We ran LAK on r²SCAN geometries on an In atom (bonded to 6 O; 3.60 Å from the defect) at interstitial H (charge +1; as a hydroxyl; nearest metals Ga at 2.3 Å, Ga at 2.7 Å, In at 2.8 Å, Zn at 2.9 Å and In at 3.0 Å) in amorphous InGaZnO4 (cooled at 3 K/ps) (remark: such values missed their lab check, which had only other elements; a learned potential made the glass; includes a lasting rearrangement of the glass) and found that its ¹¹⁵In quadrupolar coupling constant C_Q is 201 MHz.